We ran r2SCAN+U+rVV10 on monoclinic ordered Zr0.5Ti0.5I3 (C2/m, No. 12) and found that its E_above_hull is 0.0 meV per atom, its D_calc is 4.89 g/cc and its spin-orbit-corrected formation energy per atom is -1.041 eV/atom.

When orthorhombic LaRhAg (Pmma, No. 51) is calculated with r²SCAN, the hyperbolic bandwidth is 0.00 eV and the absorptive part ε2 of the interband dielectric function averaged from 800 to 2500 nm is 28.

We ran r2SCAN shifted to the HSE06 gap on LiAcNH (P4/nmm) and found that its long-wavelength refractive index is 2.48, its ε_inf is 6.13, its index of refraction n for 589 nm light is 2.69, its long-wavelength birefringence is 0.111, its Δn(589 nm) is 0.089 and its photon energy hν at the 1 per micron onset of direct absorption is 1.90 eV.

When cubic CaBi4Cu3O12 (Im-3, No. 204) is calculated with r²SCAN, the N(EF) with SOC is 0.11 per eV per atom.

When tetragonal Sr2PtAg3Sn4 (P-4m2, No. 115) is calculated with r²SCAN, the N(EF) with SOC is 0.44 per eV per atom.

We ran r²SCAN on orthorhombic Mg5Pt2Ag (Pbam, No. 55) and found that its shortest Mg–Ag distance is 2.74 angstrom and its shortest Mg–Pt distance is 2.79 angstrom.

We ran r2SCAN+U on monoclinic manganese chromate (P2/c, No. 13) and found that its Mn 3d orbital occupancy per atom is 4.7, its occupied Mn 3d band center relative to the Fermi level is -4.87 eV, its Cr 3d orbital occupancy per atom is 3.9, its occupied Cr 3d band center relative to the Fermi level is -3.55 eV, its O 2p orbital occupancy per atom is 4.9 and its occupied O 2p band center relative to the Fermi level is -3.85 eV.

When monoclinic Ba3AgSn (P2_1/m, No. 11) is calculated with r²SCAN, the distance between nearest silver atoms is 2.89 angstrom, the shortest Ba–Ag distance is 3.34 angstrom and the shortest Ba–Sn distance is 3.62 angstrom.

When tetragonal Fe2CuAl (I4/mmm, No. 139) is calculated with r²SCAN, the hyperbolic bandwidth is 0.00 eV and the absorptive part ε2 of the interband dielectric function averaged from 800 to 2500 nm is 26.

We ran r²SCAN on tetragonal Fe2NiB2 (P4/mbm, No. 127) and found that its average Bader volume of Fe is 8.8 Å3, its average Bader volume of Ni is 9.9 Å3 and its average Bader volume of B is 7.7 Å3.

We ran r2SCAN+rVV10 on monoclinic ordered Na1.5Li0.5UTe3 (C2/m, No. 12) and found that its energy separation to the next valence band of the same spin is 0.00 eV.

We ran r²SCAN on triclinic Mg2Pd5Pt4 (P-1, No. 2) (remark: metallic, and in good metals electrons carry most of the heat) and found that its K/G is 2.85, its longitudinal sound velocity vL is 4.40 km s⁻¹, its S-wave velocity VS is 2.15 km s⁻¹, its mean sound speed is 2.42 km s⁻¹, its Debye temp. is 291 K and its κ_min is 0.79 W/mK.

When trigonal Ti4Pt2Cu3 (P-3m1, No. 164) is calculated with r²SCAN, the magnetic moment is 0.00 μ_B/atom.

When monoclinic Rb2PbPuS4 (P2/m, No. 10) is calculated with r2SCAN+rVV10, the density-of-states mass of conduction electrons is 6.5 m_e, the 300 K effective density of conduction-band states NC is 4.1e+20 cm⁻³, the E(next same-spin CB) − E(lowest CB) is 0.07 eV, the hole mass is 0.99 m_e, the mdh* is 1.2 m_e and the valence-band effective DOS at room temperature is 3.1e+19 cm⁻³.

When hexagonal Ni2Cu3Zn3 (P-62m, No. 189) is calculated with r²SCAN, the density of states at the Fermi level is 0.33 per eV per atom.

We ran r²SCAN on La3Ir4Sn4 (I-43m) and found that its N_5d(EF) of La in states/(eV·La atom) is 0.22, its N_4f(EF) of La in states/(eV·La atom) is 0.023, its N_5d(EF) of Ir in states/(eV·Ir atom) is 0.18, its N_5s(EF) of Sn in states/(eV·Sn atom) is 0.005 and its N_5p(EF) of Sn in states/(eV·Sn atom) is 0.055.